Calculations on the (010) surface of MgAg2SiS4 (space group Pc) with r2SCAN meta-GGA yield an E_vac − E_VBM of 6.06 eV.
Calculations on the (111) surface of ordered In1.5Ga0.5O3 (space group Ia-3) with r2SCAN meta-GGA yield an E_vac − E_VBM of 6.41 eV.
Calculations on the (010) surface of CdAlBiTe (cadmium aluminum bismuth telluride) (space group Pmn2_1) with r2SCAN meta-GGA yield an E_vac − E_VBM of 4.75 eV.
With r2SCAN meta-GGA, we obtain for the (100) surface of LuAcO3 (lutetium actinium oxide) (space group Pnma) an E_vac − E_VBM of 5.20 eV.
Calculations on the (001) surface of In2Ba3O5F2 (space group I4/mmm) with r2SCAN meta-GGA yield an E_vac − E_VBM of 3.46 eV.
Calculations on the (100) surface of LaAgTe2 (lanthanum silver telluride) (space group P2/m) with r2SCAN+rVV10 yield an E_vac − E_VBM of 5.44 eV.
Calculations on the (20-1) surface of monoclinic Y4Al2O9 with r2SCAN meta-GGA yield an E_vac − E_VBM of 5.39 eV.
With r2SCAN meta-GGA, we obtain for the (100) surface of tetragonal strontium magnesium tungstate an E_vac − E_VBM of 5.99 eV.
With r2SCAN+rVV10, we obtain for the (130) surface of RbGd2CuTe4 (rubidium gadolinium copper telluride) (space group Cmcm) an E_vac − E_VBM of 4.51 eV.
Calculations on the (20-1) surface of Na2Zn2Se3 (sodium zinc selenide) (space group C2/c) with r2SCAN+rVV10 yield an E_vac − E_VBM of 4.87 eV.
With DFT-LDA, we obtain for the (010) surface of cation-ordered wurtzite WZn3N4 an E_vac − E_VBM of 5.79 eV.
Calculations on the (001) surface of Sb3O4F (space group P21/c) with r2SCAN+rVV10 yield an E_vac − E_VBM of 4.22 eV.